Task: estimate the DFT (r2SCAN) result for rhombohedral LaNi4Ge2 (R-3m).
Answer: germanium 4s occupation number per atom 1.4, occupied Ge 4s band center relative to the Fermi level -9.22 eV, germanium 4p occupation number per atom 3.1 and occupied Ge 4p band center relative to the Fermi level -3.49 eV

Q: What does r2SCAN+rVV10 give for Rb2CuFeSe4 (Fddd)?
A: The rubidium 4p occupation number per atom is 6.0, the occupied Rb 4p band center relative to the Fermi level is -10.73 eV, the copper 3d occupation number per atom is 9.6, the occupied Cu 3d band center relative to the Fermi level is -2.68 eV, the iron 3d occupation number per atom is 6.4 and the occupied Fe 3d band center relative to the Fermi level is -3.63 eV.

Q: What does DFT (r2SCAN) give for YPt2GaSi (P4/nmm)?
A: The yttrium 4d occupation number per atom is 2.0, the occupied Y 4d band center relative to the Fermi level is -2.84 eV, the platinum 5d occupation number per atom is 9.0, the occupied Pt 5d band center relative to the Fermi level is -4.19 eV, the gallium 4s occupation number per atom is 1.1 and the occupied Ga 4s band center relative to the Fermi level is -7.03 eV.

Task: estimate the DFT (r2SCAN) result for tetragonal ZrFe5Si3 (P4/mmm).
Answer: zirconium 4d occupation number per atom 3.3, occupied Zr 4d band center relative to the Fermi level -2.57 eV, iron 3d occupation number per atom 6.8, occupied Fe 3d band center relative to the Fermi level -2.87 eV, silicon 3p occupation number per atom 3.2 and occupied Si 3p band center relative to the Fermi level -4.31 eV

Q: What does DFT (r2SCAN) give for rhombohedral ordered Ba0.5Sr0.5F (R-3m)?
A: The barium 5p occupation number per atom is 6.0, the occupied Ba 5p band center relative to the Fermi level is -14.74 eV, the fluorine 2p occupation number per atom is 5.7 and the occupied F 2p band center relative to the Fermi level is -7.20 eV.

Task: estimate the DFT (r2SCAN) result for hexagonal HfCo6Ge6 (P6/mmm).
Answer: hafnium 5d occupation number per atom 3.3, occupied Hf 5d band center relative to the Fermi level -3.46 eV, cobalt 3d occupation number per atom 8.0, occupied Co 3d band center relative to the Fermi level -1.90 eV, germanium 4s occupation number per atom 1.4 and occupied Ge 4s band center relative to the Fermi level -9.46 eV

Task: estimate the r2SCAN+rVV10 result for Y8Au3Te4Se (R-3m).
Answer: yttrium 4d occupation number per atom 2.1, occupied Y 4d band center relative to the Fermi level -2.71 eV, gold 5d occupation number per atom 9.5, occupied Au 5d band center relative to the Fermi level -5.29 eV, tellurium 5s occupation number per atom 1.6 and occupied Te 5s band center relative to the Fermi level -12.32 eV

Q: What does DFT (r2SCAN) give for trigonal Ba3ScSb2O9 (P-3m1)?
A: The barium 5p occupation number per atom is 5.9, the occupied Ba 5p band center relative to the Fermi level is -13.44 eV, the scandium 3d occupation number per atom is 1.2, the occupied Sc 3d band center relative to the Fermi level is -5.38 eV, the antimony 5s occupation number per atom is 0.9 and the occupied Sb 5s band center relative to the Fermi level is -9.25 eV.